Formula; Space group; Case; Functional; Remark; Result
AlB2P3; P3m1; substitutional silicon impurity at the boron site (SiB) (site 4 of 4), 8.33% Si; PBEsol+D3(BJ); -; theoretical gap between filled and empty levels 0.000 eV
GeN3YZn; Cc; neutral nitrogen monovacancy (VN) (next to 1 Ge, 2 Y and 1 Zn), 36-atom cell; DD-r²SCANH; -; "theoretical gap between filled and empty levels 1.423 eV; net spin moment of the cell 1 μB; largest spin moment on one atom 0.072 μB"
ordered W0.5Mo0.5S0.5Se1.5; P21/m; neutral sulfur antisite on the tungsten site (SW), 24-atom cell; TASK; -; theoretical gap between filled and empty levels 0.000 eV
Si5Sn2; C2/m; substitutional phosphorus impurity at the silicon site (PSi) (site 2 of 5), 1 in 30; r²SCAN+rVV10; -; theoretical gap between filled and empty levels 0.000 eV
CdHgSeTe; P2; Tl substituting for Cd (next to 1 Se and 3 Te), 1 in 6; DFT-PBEsol; -; theoretical gap between filled and empty levels 0.000 eV
xilingolite (Bi2Pb3S6); -; substitutional tin impurity at the bismuth site (SnBi) (site 2 of 2), 25% Sn; WC; -; theoretical gap between filled and empty levels 0.000 eV
Ag2S6Sc2Sn; C2/m; neutral sulfur antisite on the silver site (SAg), 33-atom cell; DFT-PBEsol; -; theoretical gap between filled and empty levels 0.000 eV
BaYF5; C2/c; Eu substituting for Y, 1 in 4; DFT-HSE06; -; "theoretical gap between filled and empty levels 5.378 eV; net spin moment of the cell 6 μB; largest spin moment on one atom 5.879 μB"
LiNbFeSn; F-43m; neutral Nb-on-Fe antisite, 32-atom cell; r²SCAN+rVV10; doubtful: the moment doesn't fit the electron count, so bands are partly filled on this k-mesh; theoretical gap between filled and empty levels 0.000 eV
Pb3S2Se2Sn; P-1; -; DFT-PBEsol; -; theoretical gap between filled and empty levels 0.041 eV
ordered GeSb2S1.5Te2.5; Cm; substitutional bromine impurity at the sulfur site (BrS) (site 1 of 3), 1 in 9; DFT-HSE06; -; theoretical gap between filled and empty levels 0.000 eV
AuLaS2; Pbcm; substitutional arsenic impurity at the sulfur site (AsS) (5-fold site), 1 in 16; r²SCAN0; -; "theoretical gap between filled and empty levels 1.426 eV; net spin moment of the cell 1 μB; largest spin moment on one atom 0.311 μB"
ordered PbSn2S0.5Se2.5; P1; substitutional bismuth impurity at the selenium site (BiSe) (site 3 of 5), 1 in 10; TASK; -; theoretical gap between filled and empty levels 0.000 eV
Ge3N4; I41/amd; Bi substituting for Ge (4-fold site), 1 in 12; vdW-DF2; -; theoretical gap between filled and empty levels 0.000 eV
O4VZn2; Imma; substitutional indium impurity at the zinc site (In_{Zn}) (6-fold site), 1 in 8; DFT-HSE06; -; "theoretical gap between filled and empty levels 0.000 eV; net spin moment of the cell 5 μB; largest spin moment on one atom 1.058 μB"
Ba2CuO7Si2; P-421m; substitutional bismuth impurity at the silicon site (BiSi), 1 in 8; B3LYP; -; "theoretical gap between filled and empty levels 2.297 eV; net spin moment of the cell 5 μB; largest spin moment on one atom 0.751 μB"